* Ga2BaH6 (No. 160): PET-MAD-S 1.6+D3(BJ) (machine-learned potential) softest optical mode frequency at q = 0 (negative if unstable) -329.4 cm^-1
* Hf2NiS4 (Cm): DFT (r2SCAN) calculated E_g 0.29 eV
* RbSbF6 (No. 148): BLYP (remark: doubtful: it relaxed to a cell whose proportions differ from the given one's by over 8%) volume 22.0 Å^3/atom
* NbYSe4 (No. 15): DFT (PBEsol) electronic DOS in a window of about ±0.4 eV centered on the Fermi energy 0.178 states/eV per atom, VRH shear modulus G 27.17 GPa, isotropic Young's modulus in the Voigt–Reuss–Hill (VRH) scheme 71.88 GPa, Poisson's ratio (Voigt–Reuss–Hill average) 0.323, aggregate compressional wave velocity V_P 4.241 km s⁻¹, shear sound speed (polycrystalline) 2.169 km s⁻¹
* CoAlCu (I4mm): hybrid DFT (HSE06) B_0 162 GPa
* Al3PSb2 (Imm2), +4.5% biaxial strain in the (001) plane, other dimensions held: PBEsol+D3 strain energy per atom 43.15 meV/atom, mean in-plane normal stress in the tension-positive convention 5.379 GPa
* LiBiH6 (P312): RPA@r2SCAN formation energy 0.55 eV per atom
* In2Sr (No. 141): PET-MAD-S 1.6 (machine-learned potential) formation energy -0.55 eV per atom
* beta-MoGe2 (No. 139), under uniaxial strain of +0.8% in the [001] direction: DFT (PBEsol) electronic DOS in a window of about ±0.2 eV centered on the Fermi energy 0.255 states/eV per atom, average Fermi velocity 3.963 10⁵ m/s, strain energy per atom 0.946 meV/atom, σ_uniaxial (tensile > 0) 2.487 GPa
* NiTi2 (No. 139), using the Ti2Au cell parameters: SCAN calculated E_g 0.00 eV
* NaGaS2 (P-3m1): WC direction-averaged hole mass m_h (harmonic mean) 0.560 m0, VRH shear modulus G 31.48 GPa, isotropic Young's modulus in the Voigt–Reuss–Hill (VRH) scheme 79.98 GPa, c11 121.0 GPa, c12 46.23 GPa
* Zn3Au4Hf (No. 123): PET-OMAD-S (machine-learned potential) formation energy -0.31 eV per atom
* CuW (No. 59): DFT (PBEsol) volume 13.8 Å^3/atom
* ScCuSn (P63mc): r2SCAN-L formation energy -0.54 eV per atom
* SnPtMg2 (No. 123): DFT (LDA) electronic DOS in a window of about ±0.2 eV centered on the Fermi energy 0.381 states/eV per atom
* NaKInGaF6 (F-43m): MS1 electron effective mass 0.73 m0